When gaseous Sn(iPr-amd)2 (iPr-amd: N,N'-diisopropylacetamidinato) is calculated with ωB97M-V//PBE0-D3(BJ), the multiplicity (2S + 1) of the ground state is 1.
When ε-InAu3 (orientation-averaged, single crystal, fully diffuse surfaces, a < b) is calculated with r²SCAN + a Boltzmann size-effect model (remark: not checked against measurements; its bulk resistivity comes from a calculation that missed its lab check), the electrical resistivity as a 5 nm thin film at 295 K is 20.4 uOhm cm, the electrical resistivity as a 10 nm thin film at 295 K is 15.9 uOhm cm, the electrical resistivity as a 20 nm thin film at 295 K is 13.5 uOhm cm and the electrical resistivity as a 50 nm thin film at 295 K is 12.1 uOhm cm.
We ran r²SCAN+rVV10 on polar orthorhombic HfO2 (space group 29) with cation-site Sm at 6.25% and compensating O vacancies on 1.56% of the O sublattice (fully relaxed Hf30Sm2O63 supercell, one special quasi-random structure) and found that its ECN of Sm is 6.4, its average first-shell bond length of Sm is 2.316 Å, its ECN of Hf is 6.7, its average first-shell bond length of Hf is 2.129 Å, its ECN of O is 3.4 and its average first-shell bond length of O is 2.134 Å.
When the etch step COF2(g) → COF (on 1 Hf and 1 O) + F (on 1 Hf) (COF2 breaking its C-F bond) on adsorbate-free m-HfO2(-111) (surface unit cell of 1.31 nm²) is calculated with RPBE//r²SCAN+rVV10 (remark: not checked against measurements), the E_ads of the reactant prior to reaction (more negative = stronger binding) is 0.03 eV and the reaction energy from the separated reactants to the product is -1.79 eV.
When interstitial H in amorphous In-Ga-Zn oxide (In:Ga:Zn = 3:1:1) (168-atom sample no. 8) is calculated with r²SCAN + transition-state theory (remark: a learned potential made the glass; the activation energy is too high, to judge by measurements), the activation energy for defect diffusion (charge +1, 100–400 °C) is 1.46 eV and the log10 of the pre-exponential factor of the diffusion coefficient in cm²/s, q = +1, from 100 to 400 °C is -0.4.
We ran optB88-vdW//r²SCAN+rVV10 on 2,2,6,6-tetramethyl-3,5-heptanedione (enol) adsorbed on OH-terminated amorphous SiO2 (4.1 OH nm⁻²) (1.45 nm² surface unit cell) (remark: not checked against measurements; one patch of a glass that a learned potential made; the slab has a lower form) and found that its energy of molecular adsorption, with negative values meaning bound is -1.53 eV.
We ran HISS on a near-interface O vacancy with added NH, for a-Al2O3 on a-InGaZnO4 (1.5 Å into the a-InGaZnO4 from interface 1) (remark: one site in one model; one charge is only metastable; the glass itself may hold the carrier; the same calculation in HSE06 missed its lab check) and found that its thermodynamic charge-state transition energy (+2/+1) measured from the valence band top of amorphous InGaZnO4 is 3.63 eV.
When an N dangling bond (backed by two Si) with added H near the interface of Si2N2O on Si(001) (4.7 Å into the amorphous Si2N2O from interface 2) is calculated with r²SCAN (remark: one site in one model; a lower structure may be missing; not checked against measurements), the binding energy (positive if bound) relative to interstitial H 4.5 Å into the amorphous Si2N2O (Fermi level at the VBM of Si) is 1.11 eV, the binding energy (positive if bound) relative to interstitial H 4.5 Å into the amorphous Si2N2O (Fermi level at mid-gap of Si) is 1.11 eV and the binding energy (positive if bound) relative to interstitial H 4.5 Å into the amorphous Si2N2O (Fermi level at the CBM of Si) is 1.11 eV.
When the reaction WCl4* + H2 → WHCl3* + HCl on amorphous Al2O3 with 7.2 OH/nm², functionalized by O-H* + WCl5 → O-WCl4* + HCl (lateral cell area 1.11 nm², under 10 Pa of gas) is calculated with transition-state theory on ωB97M-V//r²SCAN+rVV10 (remark: not checked against measurements; one patch of a glass that a learned potential made; the precursor's own reaction is doubtful; the slab has a lower form), the log10 of the net rate per site in s⁻¹ at 150 °C, ignoring competing reactions is -11.7, the log10 of the net rate per site in s⁻¹ at 250 °C, ignoring competing reactions is -9.0, the log10 of the net rate per site in s⁻¹ at 350 °C, ignoring competing reactions is -7.1 and the log10 of the net rate per site in s⁻¹ at 450 °C, ignoring competing reactions is -5.8.
We ran r²SCAN ΔSCF on r²SCAN+rVV10 geometries on a surface Si atom (bonded to 4 Ni and Si, and to C of the adsorbate; 0.1 Å above the adsorbate-free surface's top heavy atom) beside intact adsorbed MgCp2 on clean NiSi(010) surface (indexed in Pnma with b as the shortest axis) (areal coverage of 0.89 per square nanometer) (remark: its lab check passed, but had no case like this; the thin slab distorts; the surface is metastable, as it has a lower form; partly dissociated, with a bond stretched by over 18%; at best metastable, as a reacted form is lower) and found that its Si 2p3/2 binding energy (referenced to the Fermi level, calibrated to one measured line) is 99.59 eV, its ΔBE(Si 2p3/2) vs. the substrate peak is 0.03 eV, its initial-state component of the Si 2p3/2 binding energy shift with respect to the substrate line is 0.08 eV and its screening component of the substrate-referenced silicon 2p3/2 binding-energy shift is -0.05 eV.
When the (10-10) IDB* in zinc oxide (P63mc, no. 186) (ε⊥ = −3% (tension positive), energies as enthalpies at the resulting constant normal stress) is calculated with r²SCAN (remark: not checked against measurements), the fault energy per unit area is 207 mJ/m².
We ran r²SCAN+rVV10 on a hexagonal wurtzite AlN(0001) slab between the O-terminated (100) surfaces of two RuO2 electrodes shorted together (8 cation monolayers, rutile-phase RuO2 epitaxially strained to the film, monodomain) (remark: not checked against measurements) and found that its electrode ε2 (lower principal value, matched to film, tensile +) is -1.7 % and its higher principal misfit strain in the electrode fitted to the film (+ tensile, − compressive) is 1.3 %.